Computed values

crystal & space group & case & functional & conduction band minimum below the vacuum level [eV] \\
\hline
calcium hydride iodide (CaHI) & P4/nmm & two-dimensional crystal, thickness of 3 layers & r2SCAN+D3(BJ) & 2.69 \\
CaAl$_2$Se$_4$(100) slab & I422 & 14.9-Å-thick slab & HISS & 3.01 \\
YCuO$_3$(100) slab & Pnma & 6.2-Å-thick slab & PBEsol & 5.67 \\
SrHN(001) slab & Cmcm & 10.8-Å-thick slab & r2SCAN & 1.10 \\
nickel tungstate (NiWO$_4$) & P2$_1$/c & (010)-oriented surface, 9.3-Å-thick slab & HSE06 & 5.31 \\
NaSrAs(110) slab & F-43m & 10.1-Å-thick slab & PBEsol & 2.68 \\
CsBiSTe & R3m & (11-20) surface, 10.9 Å film & LDA & 2.84 \\
magnesium boron nitride (Mg$_3$BN$_3$) & P6$_3$/m & (0001)-oriented surface, 8.9-Å-thick slab & MVS & 2.41 \\